a regular Si-O bond near the interface of amorphous SiO2 on amorphous InGaZnO4 (model 2), 2.1 Å into the amorphous SiO2 from interface 1, total charge 0, reaction: Si-O + a free H atom → Si• + H-O / r2SCAN meta-GGA (remark: one path at one site in one model; an end point may not be fully relaxed; not checked against measurements) / energy of the initial state relative to the neutral site alone and a free H atom: -0.03 eV